DFT results

compound	symmetry	system	method	remark	E_f [eV/atom]
GePb₃C₄	Pmm2, #25	-	PET-OMAD-S (machine-learned potential)	doubtful: it includes the strain energy of another functional's geometry	1.0
Cd₃STe₂	P3̄m1, #164	-	WC	-	-0.3
TaVS₂	R3̄m, #166	-	SevenNet-l3i5 (machine-learned potential)	doubtful: it relaxed to a cell whose proportions differ from the given one's by over 8%	-0.6
HfSnO4	P21/c	-	PW91	-	-2.5
Sn₂GeC	P3m1, #156	-	rSCAN	doubtful: it includes the strain energy of another functional's geometry	0.6
SnZnO2	R3m	-	MACE-MPA-0 (machine-learned potential)	-	-1.3
YSc₄InN₆	Cm, #8	-	DFT-LDA	doubtful: it includes the strain energy of another functional's geometry	-1.8
MoSnTe₄	P3m1, #156	-	rev-vdW-DF2	-	0.0
Hf₂ZrC₃	Cmcm, #63	-	DFT (PBE)	-	-1.0
MnSiS₃	-	sheet	DFT-LDA	-	-0.6
Hf2SiC3	Cm	-	DFT (r2SCAN)	doubtful: it includes the strain energy of another functional's geometry	0.3
Eu₅Pt₂Ga₃	Cmcm, #63	-	PBE+U	-	-0.6